Calculated properties

At the HSE06 level, the (F_O–H_i) defect complex in quartz (SiO2) [#154] (charge +1, spin 1/2, about C1 symmetry, nucleus: O with 2 Si at 1.61 to 1.62 Å, 2.27 Å from the atom with the most spin) (remark: this charge is never the stable one) shows an isotropic part of the ¹⁷O hyperfine tensor of -15.6 MHz, a ¹⁷O anisotropic HFCC A_aniso (A∥ = A_iso + 2A_aniso) of -5.63 MHz, a ¹⁷O quadrupolar coupling constant CQ of -5.36 MHz, an asymmetry of the EFG tensor of 0.10, a Voronoi atomic spin population ρ of 0.029 electrons and an integrated s spin density inside the atomic PAW sphere of 0.002 electrons.
At the DD-PBE0 on HSE06 geometries level, Si on Hf's site next to a vacancy of O in monoclinic HfO2 [P21/c] (charge +1, spin 1/2, on the O site with 3 Hf at a mean 2.08 Å, about C1 symmetry, nucleus: O with 1 Si at 1.72 Å and 3 Hf at 2.23 to 2.58 Å, 3.86 Å from the atom with the most spin) (remark: this charge is never the stable one) shows an isotropic part of the ¹⁷O hyperfine tensor of -21.0 MHz, a ¹⁷O anisotropic HFCC A_aniso (A∥ = A_iso + 2A_aniso) of -4.33 MHz, a ¹⁷O quadrupolar coupling constant CQ of -4.00 MHz and a Voronoi atomic spin population ρ of 0.072 electrons.